First-principles data

Within optB88-vdW//rev-vdW-DF2, CH2CO* → CH2* + CO* on Ni(111) (remark: the same calculation in rev-vdW-DF2 missed its lab check) is found to have an activation barrier from the adsorbed reactant of 0.35 eV and an energy of the transition state relative to the gas-phase reactant of -0.98 eV.

the reaction Al(CH3)2I* → Al(CH3)I* + CH3* on Mo(111) was studied in r2SCAN+rVV10//rev-vdW-DF2 (remark: the same calculation in rev-vdW-DF2 missed its lab check), where its activation barrier from the adsorbed reactant equals 0.49 eV and its energy of the transition state relative to the gas-phase reactant equals -3.53 eV.